Computed values

With SCAN, we obtain for Pt₄Bi₇Sb (space group R3, No. 146) a density of states within about 0.4 eV of the Fermi level of 0.286 states/eV per atom. With PBE, we obtain for Cu₃In₂AlO₆ (space group C2/m, No. 12) (remark: doubtful) a static dielectric constant of 9. With PBE+D3(BJ), we obtain for Bi substituting for Si in CrSiTe3 (space group R-3) (1 in 6) a substitution energy of 0.5 eV. With HSE06, we obtain for P substituting for O (site 3 of 8) in CdZn3O4 (space group P3m1) (1 in 24) a net spin moment of the cell of 1 μB and a largest spin moment on one atom of 0.296 μB. Calculations on ordered In₀.₂₅Ga₀.₇₅Sb₀.₂₅As₀.₇₅ (space group Amm2, No. 38) with PBE (remark: doubtful) yield an elastic Debye temperature of 267.1 K. Calculations on the (11-20) surface of MgHgO2 (space group P3m1) (5.1 Å film) with PBEsol yield an electron affinity of 4.2 eV. Calculations on the (112̄0) face of NaMoSO (space group R3m, No. 160) (6.1 Å slab) with PBEsol yield an ionization energy of 3.1 eV. When CV2 (β, hexagonal, P63/mmc) is measured, the formation enthalpy is -0.5092 eV/atom (298 K). Calculations on CV2 (space group P-3m1) with PET-OMat-S (machine-learned potential) yield a formation energy of -0.5 eV/atom. Calculations on a neutral Te vacancy defect (site 3 of 6) in a sheet of ScInSb₂Te₆ (20-atom simulation cell, with respect to the elemental phases) with PBEsol (remark: doubtful) yield a formation energy of 1.7 eV. With MACE-MPA-0 (machine-learned potential), we obtain for TiV₂W₃N₆ (space group Imm2, No. 44) a volume of 9 Å³/atom. Calculations on ordered Cd₀.₅Zn₀.₅Se₀.₃₇₅Te₀.₆₂₅ (space group Pm, No. 6) with PBEsol yield a formation energy of -0.5 eV/atom. With PBE, we obtain for MgZnF4 (space group Cmmm) a bulk modulus of 95 GPa.